Q: What does r²SCAN give for orthorhombic RuNbO<sub>4</sub> [Cmmm]?
A: The bulk elastic modulus is 246 GPa.

Q: What does r²SCAN give for rhombohedral Nd<sub>6</sub>NpO<sub>12</sub> [R-3]?
A: The bulk elastic modulus is 137 GPa.

Task: estimate the r²SCAN result for cubic Ti<sub>2</sub>Ni [Fd-3m].
Answer: bulk elastic modulus 151 GPa

Q: What does r²SCAN give for orthorhombic Ca<sub>2</sub>PtZn [Amm2]?
A: The bulk elastic modulus is 49 GPa.

Q: What does r²SCAN give for Hf2MnIr [Fm-3m]?
A: The bulk elastic modulus is 203 GPa.

Task: estimate the r2SCAN+rVV10 result for Ag2Mg2TeO6 [C2/m].
Answer: bulk elastic modulus 80 GPa

Task: estimate the r2SCAN+rVV10 result for tetragonal Mg<sub>2</sub>HgCdSe<sub>4</sub> [I-4].
Answer: bulk elastic modulus 52 GPa

Task: estimate the r²SCAN result for Na2Ga2GeS6 [Fdd2].
Answer: bulk elastic modulus 29 GPa